Simulation summary

N at the Σ7 (111) twist grain boundary in fcc Cu (one solute atom per 1.16 nm²) was studied in r2SCAN meta-GGA (remark: only its sign was checked against measurements), where its Rice-Wang change in the work of separation per solute atom (negative if embrittling) (solute at its most stable site on either fracture surface) equals -0.02 eV and its change in the work of separation per area (solute at its most stable site on either fracture surface) equals 0.00 J/m².
W occupying Al sites at the coincidence-lattice interface of Al3Sc(111) against N-terminated TiN(111) (area per solute 0.87 nm², supercell with 1:4 surface cells, rotation angle 0°, in-plane strains in TiN of -3.4% and -3.4%) was studied in RPBE (remark: the same calculation in r2SCAN missed its lab check; an idealized interface, with no sites tried inside the TiN; a lower, rearranged form isn't counted; the conductor would break within itself first), where its Rice-Wang change in the work of separation per solute atom (negative if embrittling) (solute on the Al3Sc fracture surface) equals 0.28 eV.
Within r2SCAN meta-GGA, B at the Cu(111)/TaN(0001) coincidence interface with Ta-terminated WC-type TaN (area per solute 0.66 nm², supercell with 4:3 surface cells, rotation angle 30°, in-plane strains in TaN of -0.6% and -0.6%) (remark: this method missed its lab check; an idealized interface, with no sites tried inside the TaN; the host has moments that may be an artifact; the conductor would break within itself first) is found to have a Rice-Wang change in the work of separation per solute atom (negative if embrittling) (solute on the TaN fracture surface) of -0.18 eV and a change in the work of separation per area (solute on the TaN fracture surface) of -0.04 J/m².
Sc in the Mo Σ17 (530)[001] symmetric tilt GB (bcc) (one solute per 0.87 nm² of boundary area) was studied in RPBE (remark: only its sign in r2SCAN was checked against measurements), where its Rice-Wang change in the work of separation per solute atom (negative if embrittling) (solute left where the cleavage finds it) equals -0.45 eV.
Within RPBE, the P_Ni substitutional defect at the (111) twin boundary in MnP-type NiSi (one solute per 1.14 nm² of boundary area) (remark: not checked against measurements; the cut leaves faces that lie above the crystal's plain ones) is found to have a Rice-Wang change in the work of separation per solute atom (negative if embrittling) (solute left where the cleavage finds it) of -2.05 eV.
an B atom replacing Si at the coincident-lattice interface between tetragonal MoSi2(110) and the (001) face of TiN (area per solute 1.06 nm², supercell with 6:12 surface cells, rotation angle 1.7°, in-plane strains in TiN of 2.7% and -3.8%) was studied in RPBE (remark: the same calculation in r2SCAN missed its lab check; an idealized interface, with no sites tried inside the TiN), where its Rice-Wang change in the work of separation per solute atom (negative if embrittling) (solute on the TiN fracture surface) equals 2.17 eV.
gallium at the coincidence-lattice interface of molybdenum (110) with the (0001) face of β-phase Si3N4 (area per solute 1.05 nm², supercell with 15:2 surface cells, rotation angle 19.5°, in-plane strains in Si3N4 of 3.6% and 1.5%) was studied in DFT (PBEsol) (remark: the same calculation in r2SCAN missed its lab check; an idealized interface, with no sites tried inside the Si3N4; the fracture surfaces are metastable), where its Rice-Wang change in the work of separation per solute atom (negative if embrittling) (solute on the Mo fracture surface) equals -0.85 eV.